Calculated properties

Calculations on the titanium (0001)/potassium chloride (001) (rock salt structure) interface with r2SCAN+rVV10 (remark: this method failed a lab check: a work of adhesion's change between two substrates) yield a work of separation of 0.53 J m⁻², an effective work of adhesion min(W$_{sep}$, 2γ_metal) of 0.53 J m⁻² and an equilibrium wetting angle θ$_{eq}$ of 141 deg.
Calculations on the AgMg (110)/magnesium oxide (110) (rock salt structure) interface with r2SCAN+rVV10 (remark: this method failed a lab check: a work of adhesion's change between two substrates) yield a work of separation of 1.61 J m⁻², an effective work of adhesion min(W$_{sep}$, 2γ_metal) of 1.61 J m⁻² and an equilibrium wetting angle θ$_{eq}$ of 62 deg.